Simulation summary

HSE run on Sn-site As in free-standing 1T-SnS2 single layer (remark: the defect holds the carrier little better than the perfect sheet does; such values missed their lab check) finished: transition level above valence band (+2/+1) = -0.54 eV, transition level below conduction band (+2/+1) = 3.07 eV, transition level relative to the vacuum level (+2/+1) = -7.99 eV
RPBE//r2SCAN+rVV10 run on hydroxylated h-La2O3(0001) with 10.0 OH/nm², reaction O-H* + HfCl4 → O-HfCl3* + HCl (first ligand exchange), 1.20 nm² surface cell (remark: not checked against measurements) finished: reaction energy (from the separated reactants to the separated products, at the best site found) = -1.34 eV
DD-PBE0 on HSE06 geometries run on GaInO4Zn (No. 10), vacancy–silicon defect pair (VIn–SiGa), Ga and Zn ordered in rows, charge -1, spin 1/2, on the In site with 6 O at a mean 2.19 Å, about C1 symmetry, nucleus: O with 1 Zn at 2.02 Å and 2 In at 2.24 Å, with the most spin finished: isotropic ¹⁷O hyperfine coupling a = -50.3 MHz, axial ¹⁷O hyperfine coupling b (A∥ = a + 2b) = -133 MHz, quadrupole coupling eQVzz/h of ¹⁷O = -14.6 MHz, net spin on the atom (in its Voronoi cell) = 0.928 electrons
r2SCAN+rVV10 run on NH2/NH-terminated β-Si3N4(0001) (6.0 NH2 nm⁻², 6.0 NH nm⁻²), band of the antisymmetric deformation of CH3 bonded to C (mixed with the umbrella of CH3 bonded to O; antisymmetric deformation of CH3 bonded to O; 5 modes per cell) at the reacting site after the step N-H* + Hf(MeCp)2Me(OMe) → N-Hf(MeCp)2(OMe)* + CH4, cell area 1.5 nm² (remark: the product may have lower forms) finished: share of the named motion in the band = 53 %
rev-vdW-DF2 run on CH3CHO(a) → CH2CHO(a) + H(a) on the Ru(0001) facet (remark: this method missed its lab check) finished: activation barrier from the adsorbed reactant = 0.24 eV, energy of the transition state relative to the gas-phase reactant = -0.98 eV
GGA-PBEsol run on CoSi2 (fluorite, C1), Σ11 (113)[1-10] symmetric tilt GB, Ta on Si site, 1 solute atom per 0.94 nm² (remark: not checked against measurements; the fracture surfaces are metastable) finished: Rice-Wang change in the work of separation per solute atom (negative if embrittling) (solute left where the cleavage finds it) = 0.31 eV
LAK on r2SCAN geometries run on amorphous mixed oxide of indium, gallium and zinc in the atomic proportions 5:1:3, O atom (bonded to 2 In and 1 Ga; 2.86 Å from the defect) at interstitial H (charge +1; as a hydroxyl; nearest metals Zn at 2.4 Å, In at 2.6 Å, Ga at 2.6 Å, In at 2.8 Å and In at 3.1 Å) (remark: such values missed their lab check; a learned potential made the glass) finished: quadrupole coupling C_Q of ¹⁷O = 4.86 MHz
PBEsol (partly with r2SCAN force constants) + T-matrix and Boltzmann transport run on zincblende GeSi (No. 216), antimony-on-germanium substitution (SbGe), ordered model, q = +1, n_def = 1×10²⁰ cm⁻³, without phonon-carrier scattering (remark: the same calculation in r2SCAN missed its lab check on dopants that give free carriers; the real, disordered material conducts heat much less well) finished: lattice thermal conductivity at 200 K = 98.5 W/(m K), lattice thermal conductivity at 400 K = 52.7 W/(m K), lattice thermal conductivity at 600 K = 36.3 W/(m K)
optB88-vdW//rev-vdW-DF2 run on cyclo[CH(SiH2)CHCHCHCH](ads) → C5H5(ads) + SiH2(ads) over Co/Si-terminated CoSi (100) (remark: the same calculation in rev-vdW-DF2 missed its lab check) finished: activation barrier from the adsorbed reactant = 0.79 eV
ωB97M-V/C-PCM//B3LYP-D4 with no outer waters run on the aqueous equilibrium [TaO(OH)3(H2O)2] + NH3 ⇌ [TaO(NH3)(OH)3(H2O)] + H2O (remark: not checked against measurements, and ωB97M-V/SMD's mean absolute error on binding constants is 8.1 log units) finished: log10 of the equilibrium constant at 25 °C = 4.3
PBEsol (partly with r2SCAN force constants) + T-matrix and Boltzmann transport run on m-HfO2, hydrogen in an interstitial position (H_i), direction-averaged, defect charge +1, carrier-phonon scattering not included (remark: the same calculation in r2SCAN missed its lab check on dopants that give free carriers; the defect's scattering is probably a little low; the host's anharmonic force constants fit less well than usual) finished: lattice thermal conductivity at 300 K (1e17 defects/cm³) = 13.1 W/(m K), lattice thermal conductivity at 300 K (1e18 defects/cm³) = 13.1 W/(m K), lattice thermal conductivity at 300 K (1e19 defects/cm³) = 13.1 W/(m K), lattice thermal conductivity at 300 K (1e20 defects/cm³) = 12.5 W/(m K), lattice thermal conductivity at 300 K (1e21 defects/cm³) = 9.62 W/(m K)
HSE run on sapphire (Al2O3), oxygen interstitial (O_i), charge +1, spin 1/2, about C1 symmetry, nucleus: Al with 6 O at 1.75 to 1.94 Å, 1.76 Å from the atom with the most spin (remark: the isotropic part lacks core polarization) finished: principal ²⁷Al hyperfine value (smallest in size) = -19.7 MHz, principal ²⁷Al hyperfine value (middle in size) = -23.8 MHz, principal ²⁷Al hyperfine value (largest in size) = -24.0 MHz
PBE0-D3(BJ)//ωB97X-D3(BJ) run on the gas-phase dissociative ionization e⁻ + HfF(OH)3 → HfF(OH)2 + OH⁺ + 2 e⁻ (remark: not checked against measurements) finished: thermochemical threshold energy at 0 K = 18.48 eV
GGA-PBEsol run on MoSi2 (I4/mmm), Ir on Mo's site (remark: not checked against measurements) finished: formation energy relative to that of Ir's most stable site (extreme Mo-rich limit, where a native defect costs no energy) = 1.85 eV, formation energy relative to that of Ir's most stable site (extreme Si-rich limit, where a native defect costs no energy) = 0.00 eV, formation energy relative to that of Ir's most stable site (chemical potentials midway between their two extremes) = 0.00 eV
r²SCAN run on O-site vacancy in amorphous quaternary In–Ga–Zn–O, In:Ga:Zn = 5:1:6, average over samples, Fermi energy at the conduction band bottom, with respect to ½O2 (remark: a learned potential made the glass; not checked against measurements) finished: lowest formation energy plus long-range migration barrier (charge +2) = 2.75 eV
HSE06 on r2SCAN geometries run on amorphous mixed oxide of indium, gallium and zinc in the atomic proportions 3:1:1, O atom (bonded to 2 In and 1 Ga; 3.98 Å from the defect) at an O vacancy holding one H (charge -1; as H on metal; the missing O was bonded to 3 In and 1 Ga; nearest metals Ga at 1.4 Å, In at 2.0 Å, In at 2.5 Å, In at 3.6 Å and Ga at 3.9 Å) (remark: such values missed their lab check; a learned potential made the glass; metals trap two of the electrons, and in HSE06 such forms are almost never as stable as charge +1) finished: quadrupole coupling C_Q of ¹⁷O = -3.09 MHz